Computed values

Task: estimate the HSE06 result for H2Si2O3 (space group Ccc2).
Answer: theoretical electronic band gap 8.47 eV

Task: estimate the HSE06 result for SrPt2O5 (space group P42/mnm).
Answer: theoretical electronic band gap 2.19 eV

Task: estimate the r2SCAN+rVV10 result for PdGa15O17F15 (space group P2).
Answer: E_form -2.32 eV atom⁻¹

Q: What does r2SCAN give for cubic LaAg3Al4O12 (space group Im-3, #204)?
A: The modulus of rigidity (G) is 135 GPa and the Young's modulus of elasticity is 335 GPa.